Formula, System, Theory, Remark, C_Q (e²qQ/h) of ¹⁷O [MHz]
"amorphous mixed oxide of indium, gallium and zinc in the atomic proportions 2:1:1", "O atom (bonded to 1 In, 1 Ga and 1 Zn; 2.25 Å from the defect) at interstitial H (charge -1; as a hydroxyl; nearest metals Ga at 2.4 Å, In at 2.5 Å, In at 2.6 Å, Zn at 2.7 Å and In at 3.0 Å)", LAK on r2SCAN geometries, "such values missed their lab check; a learned potential made the glass; it may ionize in a larger cell; metals trap two of the electrons, and in HSE06 such forms are almost never as stable as charge +1", 4.12
a-InGaZnO₄ cooled at a rate of 270 × 10¹² K/s, "O atom (bonded to 2 In and 1 Zn at 2.05 to 2.14 Å), defect-free, quenched sample 4", r2SCAN with semicore states, such values missed their lab check; a learned potential made the glass, 4.67
"amorphous mixed oxide of indium, gallium and zinc in the atomic proportions 1:3:2", "O atom (bonded to 1 Ga and 3 Zn; to 1 Ga and 2 Zn without the defect; 3.96 Å from the defect) at an O vacancy holding two H (charge +2; as one H on metal and a hydroxyl; the missing O was bonded to 1 Ga and 3 Zn; nearest metals Ga at 1.7 Å, Zn at 2.1 Å, Zn at 2.2 Å, Zn at 2.7 Å and Ga at 3.0 Å)", HSE06 on r2SCAN geometries, "such values missed their lab check; a learned potential made the glass; includes a lasting rearrangement of the glass; the sign means little, as η is near 1", -2.87
amorphous-phase Ga₂O₃, "O atom (bonded to 3 Ga; 2.65 Å from the defect) at an O vacancy holding one H (charge -1; as H on metal; the missing O was bonded to 3 Ga; nearest metals Ga at 1.3 Å, Ga at 1.8 Å, Ga at 2.5 Å, Ga at 3.0 Å and Ga at 3.1 Å)", HSE06 on r2SCAN geometries, "such values missed their lab check; a learned potential made the glass; metals trap two of the electrons, and in HSE06 such forms are almost never as stable as charge +1", 5.13
"amorphous mixed oxide of indium, gallium and zinc in the atomic proportions 2:2:1", "O atom (bonded to 2 In and 2 Ga; to 2 In and 1 Ga without the defect; 3.28 Å from the defect) at interstitial H (charge +1; as a hydroxyl; nearest metals Ga at 2.3 Å, Ga at 2.4 Å, Ga at 2.6 Å, Zn at 2.7 Å and In at 2.7 Å)", LAK on r2SCAN geometries, such values missed their lab check; a learned potential made the glass, -3.07
"amorphous mixed oxide of indium, gallium and zinc in the atomic proportions 3:1:1", "O atom (bonded to 2 In and 1 Ga; 2.43 Å from the defect) at interstitial H (charge -1; as H on metal; nearest metals Zn at 1.6 Å, Zn at 1.7 Å, In at 2.6 Å, In at 2.7 Å and In at 3.5 Å)", LAK on r2SCAN geometries, such values missed their lab check; a learned potential made the glass; usually not the lowest form at this charge; includes a lasting rearrangement of the glass, 2.67
"amorphous mixed oxide of indium, gallium and zinc in the atomic proportions 3:1:2", "O atom (bonded to 2 In, 1 Ga and 1 Zn at 1.84 to 2.41 Å), defect-free, quenched sample 4", r2SCAN with semicore states, such values missed their lab check; a learned potential made the glass, 2.07
"amorphous mixed oxide of indium, gallium and zinc in the atomic proportions 5:1:6", "O atom (bonded to 1 In, 1 Ga and 2 Zn; 3.06 Å from the defect) at an O vacancy (charge 0; the missing O was bonded to 3 In and 1 Zn; nearest metals In at 1.5 Å, Zn at 1.8 Å, In at 2.3 Å, In at 2.9 Å and Zn at 3.3 Å)", LAK on r2SCAN geometries, such values missed their lab check; a learned potential made the glass, 4.00